GdCu2 (Imma): calculated and measured properties

Debye temperature
- calculated, r2SCAN meta-GGA: 197 K
- expt.: 198 K (polycrystal, calorimetric)